| Compound | System | Method | Remark | Result |
|---|---|---|---|---|
| amorphous SiO2 surface model (OH coverage = 4.1 nm⁻²) | band of the symmetric C-H stretch of CH3 bonded to C (one mode per cell) at the reacting site after the step O-H* + Si(nPr)Cl3 → O-Si(nPr)Cl2* + HCl, lateral cell size 1.5 nm² | DFT (PBEsol) | not checked against measurements; one small patch, and a learned potential made the glass; the product may have lower forms; rough, from few k-points | in-plane infrared intensity I_x + I_y per cell 14 km/mol |
| Si(111) with each topmost Si atom capped by a single H | band of the symmetric C-H stretch of CH3 bonded to C (3 modes per cell) at the reacting site after the step Si-H* + Hf(NEtMe)4 → Si-Hf(NEtMe)3* + HNEtMe, lateral cell size 1.2 nm² | r2SCAN+rVV10 | not checked against measurements; this method's intensities are noisy on Si and Ge, and weak ones by twofold or more; the product may have lower forms | per-cell infrared absorption intensity for light polarized normal to the surface 0.0 km/mol |